[RPBE on r2SCAN geometries] Ti at an Ta site in a-Ta75Si25, site average (remark: not checked against measurements; a learned potential made the glass; sites were chosen for an easy hop of the host's atom): energy gained on bringing a Ta vacancy from far away to a neighbouring site = 0.06 eV, activation barrier for a jump into an adjacent vacant Ta site = 0.33 eV, difference in vacancy-mediated diffusion activation energy from Ta self-diffusion, taken as barrier difference less vacancy binding energy = -0.20 eV
[PBEsol on r2SCAN geometries] Mo on Ta's site in amorphous Ta50N32O18, mean over sites (remark: not checked against measurements; a learned potential made the glass; some hops differ from the host atom's; sites were chosen for an easy hop of the host's atom): energy gained on bringing a Ta vacancy from far away to a neighbouring site = -0.31 eV
[DFT (r2SCAN)] Pt on Ta's site in amorphous TaN, mean over sites (remark: not checked against measurements; a learned potential made the glass; some hops differ from the host atom's; some hops don't start from their lowest state; sites were chosen for an easy hop of the host's atom): energy gained on bringing a Ta vacancy from far away to a neighbouring site = 0.53 eV, difference in vacancy-mediated diffusion activation energy from Ta self-diffusion, taken as barrier difference less vacancy binding energy = -1.31 eV
[DFT (r2SCAN)] Na at an Ta site in a-Ta2N, site average (remark: not checked against measurements; a learned potential made the glass; only 1 site gave a value; sites were chosen for an easy hop of the host's atom): energy gained on bringing a Ta vacancy from far away to a neighbouring site = 1.76 eV
[DFT (r2SCAN)] Au at an Ta site in a-Ta4N5, site average (remark: not checked against measurements; a learned potential made the glass; some hops differ from the host atom's; only 2 sites gave a value; sites were chosen for an easy hop of the host's atom): energy gained on bringing a Ta vacancy from far away to a neighbouring site = -0.83 eV